DFT results

Compound, Symmetry, Case, Theory, Remark, Result
amorphous In-Ga-Zn-O (In:Ga:Zn = 1:1:4), -, "O atom (neighbours Zn at 1.92 Å (which has 4 O), Zn at 1.95 Å (4 O), In at 2.15 Å (6 O); 2.3 Å from the defect) at an O vacancy (charge +2; the missing O was bonded to 2 In, 1 Ga and 1 Zn; nearest metals In at 1.9 Å, Zn at 2.0 Å, Ga at 2.4 Å, In at 2.6 Å and Zn at 3.2 Å)", LAK ΔSCF on r2SCAN geometries, "not checked against measurements; a learned potential made the glass; without the cell's charged background, about 0.2 eV higher per unit of positive charge", core-level O 1s binding-energy shift (relative to its element's mean in the defect-free film) -0.05 eV
CCCC* → 2 C2* on Mo(110), -, -, r2SCAN+rVV10//rev-vdW-DF2, not checked against measurements, reaction energy (each species adsorbed separately) -1.02 eV
wurtzite-structure AlN with 16.7% of its cation sites occupied by Dy, -, "fully relaxed, single Al40Dy8N48 SQS", r2SCAN+rVV10, this method missed its lab check, electromechanical coupling kt² 8.9 %
non-crystalline In-Zn oxide of metal composition In:Zn = 1:3, -, "O atom (bonded to 1 In and 3 Zn; to 1 In and 4 Zn without the defect; 2.48 Å from the defect) at an O vacancy holding one H (charge +1; as H on metal; the missing O was bonded to 2 In and 2 Zn; nearest metals Zn at 1.8 Å, In at 2.2 Å, In at 2.4 Å, Zn at 2.6 Å and Zn at 3.0 Å)", r²SCAN, "not checked against measurements; a learned potential made the glass; without the cell's charged background, about 0.2 eV higher per unit of positive charge; with the core hole its sign may differ", initial-state O 1s binding-energy shift (relative to its element's mean in the defect-free film) -0.06 eV; initial-state O 1s binding-energy shift (relative to the same atom without the defect) 0.10 eV
the reaction RuCl(CO)2* → RuCl(CO)* + CO* on Ru/Si-terminated CsCl-type RuSi(110), -, -, harmonic transition-state theory on optB88-vdW//rev-vdW-DF2, the same calculation in rev-vdW-DF2 missed its lab check on barriers, "log10 of the forward rate constant in s⁻¹ (200 °C) 4.5; log10 of the forward rate constant in s⁻¹ (300 °C) 5.9; log10 of the forward rate constant in s⁻¹ (400 °C) 6.9; log10 of the backward rate constant in s⁻¹ (300 °C, per site at unit coverages) 4.6"
wurtzite AlN, P63mc, "S on N's site, charge +1, no free-carrier scattering, 1e20 defects/cm³, averaged over directions", HSE06 (partly with r2SCAN force constants) + T-matrix and Boltzmann transport, the same calculation in r2SCAN missed its lab check on dopants that give free carriers; the defect's scattering is probably a little low, reduction of the lattice thermal conductivity at 300 K 43 %; added thermal resistivity at 300 K 2.3 m K/kW
Li4Sr3Sb4, Immm, r2SCAN-optimized geometry with lattice parameters a < b < c, HSE06 + Boltzmann transport with a constant mean free path, "the same calculation in r2SCAN missed its lab check; without dispersion, so weakly bound layers or chains may lie too far apart; its Fermi surface is small, so slight doping could change this greatly; so anisotropic that a polycrystal's value can lie far from the mean", apparent carrier density from the size of the mean Hall coefficient at 295 K 0.185 ×10²² cm⁻³; Hall mobility at 295 K per nm of mean free path 0.919 cm²/(V s)
gaseous tBuCl, -, name: tert-butyl chloride, r2SCAN-D4//ωB97X-D3(BJ), the ion is at best metastable, adiabatic ionization energy 10.02 eV
bimolecular oxidative-addition reaction between Pt(CH3)2(g) and Si2H6(g) producing Pt(SiH3)2(CH3)2(g), -, -, ωB97M-V//ωB97X-D3(BJ), "this method missed its lab check on transition metals' reaction enthalpies; a species has a lower, rearranged form", reaction enthalpy at 298 K -165.2 kJ/mol; Gibbs energy of reaction at 100 °C and 1 bar -101.1 kJ/mol; Gibbs energy of reaction at 200 °C and 1 bar -83.8 kJ/mol; Gibbs energy of reaction at 300 °C and 1 bar -66.7 kJ/mol; Gibbs energy of reaction at 400 °C and 1 bar -49.7 kJ/mol
SiO2(101) (α-cristobalite) with 4.9 F nm⁻², -, "ligand transfer F* + AlCl3 → Cl* + AlFCl2, which hands Cl to a top Si atom (originally bonded to 3 O and 1 F), A = 1.63 nm² per surface cell", r2SCAN+rVV10, not checked against measurements, "adsorption energy before reaction (negative if bound) -0.71 eV; reaction energy (from the separated reactants to the separated products) 0.30 eV; reaction energy (from the separated reactants to the adsorbed products, before desorption) -0.53 eV; desorption energy of the gaseous product 0.83 eV"
(2×1) phase of H-covered Si(001), -, "reaction SiCl4(g) + H* → SiCl3* + HCl(g) (exchange with a surface group; the two bonds swap partners) at a surface Ge atom next to Ge, lateral cell area of 2.36 nm²", rev-vdW-DF2//r2SCAN+rVV10, not checked against measurements, adsorption energy before reaction (negative if bound) -0.28 eV; reaction energy (from the separated reactants to the separated products) 0.19 eV
a-Al2O3 slab with 7.2 surface OH per nm², -, "full inhibitor layer of (dimethylamino)dimethyl(3,3,3-trifluoropropyl)silane (bound by SiMe2(C2H4CF3)(NMe2) + H* → SiC5H10F3* + C2H7N), surface cell area 1.11 nm², 1.8 molecules nm⁻²", r2SCAN+rVV10, one patch of a glass that a learned potential made; the slab has a lower form, highest occupied level of the slab (relative to vacuum) -6.48 eV; lowest unoccupied level of the slab (relative to vacuum) -1.91 eV
Sn5 cluster adsorbed on graphene, -, "lowest-energy geometry found, no chemical reaction with the support", r2SCAN+rVV10, this method missed its lab check, binding energy per atom against isolated adatoms (positive if bound) 2.13 eV; energy to detach one atom as an isolated adatom 2.67 eV; binding energy per atom against free atoms (positive if bound) 2.59 eV; energy to split into adsorbed clusters of 3 and 2 atoms 3.89 eV
"Ge(100)-p(2×2) + 4.7 Br/nm², adsorbed on the bare buckled-dimer surface", -, A = 1.28 nm² per surface cell, r2SCAN+rVV10, -, mean Bader charge (added Br bonded to 1 Ge) -0.43 e; mean Br-Ge bond length (added Br bonded to 1 Ge) 2.315 Å
planar-constrained hexagonal h-AlN with 41.7% of the cations replaced by Cr, -, "fully relaxed, single Al28Cr20N48 SQS", GGA-PBEsol, "not checked against measurements; an electronic state is unsure; a structure has almost no gap, so the k-mesh may be too coarse; sensitive to the k-mesh or electronic state", energy relative to the wurtzite phase 2.1 meV per formula unit
ionizing collision of an electron with a free ScHCl2 molecule producing ScCl2 + H⁺ + 2e, -, -, ωB97M-V//ωB97X-D3(BJ), "not checked against measurements; unsure, as CCSD(T) disagrees", thermochemical threshold energy at 0 K 16.42 eV
interstitial molecular O2 in amorphous InGaZnO4, -, -, DD-PBE0, "a learned potential made the glass; not checked against measurements, and a related check on crystals missed", standard deviation over sites beside voids of the effective correlation energy U 0.49 eV
interstitial H in amorphous In-Ga-Zn oxide (In:Ga:Zn = 1:4:1), -, "mean over samples, Fermi level at the conduction band minimum, against ½H2", HSE06 (relaxed in HSE06), "a learned potential made the glass; the activation energy is too high, to judge by measurements", lowest formation energy plus long-range migration barrier (charge +1) 0.80 eV
gas-phase reaction PH2(OSiMe3) → PH + SiMe3(OH), -, -, transition-state theory on PBE0-D3(BJ), not checked against measurements; the products need a change of spin, log10 of the high-pressure rate constant in s⁻¹ (200 °C) -16.0; log10 of the high-pressure rate constant in s⁻¹ (300 °C) -10.8; log10 of the high-pressure rate constant in s⁻¹ (400 °C) -7.2
"Cd interstitial in hydrogenated amorphous silicon nitride (a-SiN:H, 20 at.% H)", -, "ensemble mean over amorphous models, lowest-energy site in each", r2SCAN+rVV10 on r2SCAN geometries, not checked against measurements; the glass is a bond-switching model, transition level above valence band (+2/0) 1.48 eV
rutile TiO2 with 2 B for Ti and 1 O vacancy in 16 formula units, -, "lowest arrangement found, stress-free, space group P1, the ideal rutile cell's axes a ≤ b", r2SCAN+rVV10, not checked against measurements, lattice constant a 4.583 Å; lattice constant b 4.602 Å; lattice constant c 2.925 Å; volume per formula unit 30.84 Å³; largest deviation of a cell angle from 90° 0.1 degrees
amorphous In-Ga-Zn-O (In:Ga:Zn = 4:2:3), -, "O atom (bonded to 1 In, 1 Ga and 1 Zn; 3.57 Å from the defect) at interstitial H (charge -1; as a hydroxyl; nearest metals Ga at 2.3 Å, Zn at 2.5 Å, Zn at 2.5 Å, Zn at 2.5 Å and Ga at 2.6 Å)", HSE06 on r2SCAN geometries, "such values missed their lab check; a learned potential made the glass; it may ionize in a larger cell; metals trap two of the electrons, and in HSE06 such forms are almost never as stable as charge +1", quadrupole coupling C_Q of ¹⁷O 5.91 MHz
wurtzite CdSe, P63mc, Sb dopant on a Cd site, r2SCAN+rVV10 with HSE06 band edges + a hydrogenic model with r2SCAN's band mass, "spin-orbit coupling matters here, and is left out", transition level above valence band (+1/0) 1.57 eV; transition level below conduction band (+1/0) 0.02 eV
a-HfO2 slab with 6.7 surface OH per nm², -, "reaction Ru(EtCp)2 → Ru(EtCp)* + EtCp* (Ru(EtCp)2 = bis(ethylcyclopentadienyl)ruthenium), 10 Pa gas pressure, 1.19 nm² cell", transition-state theory on optB88-vdW//r2SCAN+rVV10, "r2SCAN+rVV10 missed its lab check on sticking probabilities; crowded by its periodic images; one patch of a glass that a learned potential made; the product can fall back, so it assumes a further step that takes 1 s; the saddle may be that of another motion; with estimated vibrations", "log10 of the net rate per site in s⁻¹, ignoring competing reactions (150 °C) -35.1; log10 of the net rate per site in s⁻¹, ignoring competing reactions (250 °C) -28.8; log10 of the net rate per site in s⁻¹, ignoring competing reactions (350 °C) -26.1; log10 of the net rate per site in s⁻¹, ignoring competing reactions (450 °C) -24.6"